Simulation summary

Q: What does r2SCAN give for Ag2O3Si (No. 19) (+1.5% biaxial strain in the (001) plane)?
A: The harmonic mean of the directional hole effective masses is 2.005 m0, the strain energy per atom is 1.135 meV/atom and the half-trace of the in-plane stress tensor (compression negative) is 0.966 GPa.

Task: estimate the HSE06+D3(BJ) result for C2CuN3 (No. 63) (remark: doubtful).
Answer: harmonic mean of the directional hole effective masses 1.047 m0

Q: What does r2SCAN give for HfO6Pb2Zr (No. 123) (remark: doubtful)?
A: The harmonic mean of the directional hole effective masses is 1.638 m0.

Q: What does vdW-DF give for CO2 (P42/mnm) (remark: doubtful)?
A: The harmonic mean of the directional hole effective masses is 3.784 m0.

Task: estimate the PBEsol result for Cu2GeS4Zn (No. 39).
Answer: harmonic mean of the directional hole effective masses 0.632 m0 and total energy with respect to the I-42m-ordered phase 3.769 meV/atom

Q: What does GLLB-SC give for massicot (OPb) (-1.6% uniaxial strain along [001])?
A: The harmonic mean of the directional hole effective masses is 3.647 m0.

Q: What does r2SCAN give for H6PdRb2 (No. 225) (-0.5% biaxial strain in the (001) plane) (remark: doubtful)?
A: The harmonic mean of the directional hole effective masses is 3.658 m0.

Task: estimate the GLLB-SC result for AgB2LiS4 (No. 82).
Answer: harmonic mean of the directional hole effective masses 1.163 m0

Task: estimate the r2SCAN+rVV10 result for C7H5NO5 (No. 2) (+0.8% biaxial strain in the (100) plane).
Answer: harmonic mean of the directional hole effective masses 2.727 m0, strain energy per atom 0.084 meV/atom and half-trace of the in-plane stress tensor (compression negative) 0.198 GPa

Q: What does r2SCAN+rVV10 give for C22Cl14 (C2/m)?
A: The harmonic mean of the directional hole effective masses is 0.887 m0.

Task: estimate the r2SCAN result for CdZnSi2O6 (P3m1) (remark: doubtful).
Answer: harmonic mean of the directional hole effective masses 1.093 m0

Q: What does r2SCAN+rVV10 give for As2SeTe2 (No. 166)?
A: The harmonic mean of the directional hole effective masses is 0.253 m0, the G_VRH is 23.44 GPa, the VRH-averaged elastic modulus E is 57.74 GPa, the single-crystal elastic constant C11 is 106.1 GPa and the single-crystal elastic constant C12 is 22.22 GPa.

Q: What does LDA give for CsSrCaO6Cl (R3) (remark: doubtful)?
A: The harmonic mean of the directional hole effective masses is 4.891 m0.

Q: What does rev-vdW-DF2 give for Br6GePb2 (No. 166) (remark: doubtful)?
A: The harmonic mean of the directional hole effective masses is 0.982 m0.

Task: estimate the GAM result for Ba4PbBr10 (I4/m) (remark: doubtful).
Answer: harmonic mean of the directional hole effective masses 1.133 m0

Q: What does r2SCAN give for LaLuO8V2 (No. 119) (remark: doubtful)?
A: The harmonic mean of the directional hole effective masses is 1.641 m0.

Q: What does rMGGAC give for Ag3As2Cs3 (No. 166)?
A: The harmonic mean of the directional hole effective masses is 1.196 m0.

Task: estimate the r2SCAN+rVV10 result for Ag2MoTe4 (No. 121).
Answer: harmonic mean of the directional hole effective masses 0.485 m0, G_VRH 13.74 GPa, VRH-averaged elastic modulus E 34.50 GPa, single-crystal elastic constant C11 57.97 GPa and single-crystal elastic constant C12 11.42 GPa

Q: What does HISS give for S7Sn4Te (No. 156) (+3% biaxial strain in the (0001) plane) (remark: doubtful)?
A: The harmonic mean of the directional hole effective masses is 0.577 m0.

Q: What does optB88-vdW give for C6H10Cl4N4Pt (No. 2) (at 2 GPa) (remark: doubtful)?
A: The harmonic mean of the directional hole effective masses is 3.888 m0.

Task: estimate the r2SCAN+D3(BJ) result for CH4N2O (No. 18).
Answer: harmonic mean of the directional hole effective masses 3.629 m0

Task: estimate the PBEsol result for CdPb4STe6Zn2 (No. 8).
Answer: harmonic mean of the directional hole effective masses 0.490 m0

Task: estimate the BLYP result for Mg4O7Zn3 (No. 160).
Answer: harmonic mean of the directional hole effective masses 1.290 m0 and E_rel (reference: R-3m ordering, 14% unlike pairs) -2.593 meV/atom

Q: What does LDA give for C6H6N2OSe2 (No. 4) (remark: doubtful)?
A: The harmonic mean of the directional hole effective masses is 2.071 m0.